Ca5TeSe4 in Immm / r2SCAN meta-GGA / a-axis lattice constant 4.253 Å / cell parameter along the b axis 6.044 Å / c-axis length 21.32 Å / ρ 3.902 g/cm3 / nearest-neighbor distance averaged over all atoms 2.970 Å / smallest first-neighbour distance of tellurium 3.022 Å
RhAlCl6 in C2 / mBEEF (remark: doubtful: it includes the strain energy of another functional's geometry) / formation energy per atom -1.3 eV atom⁻¹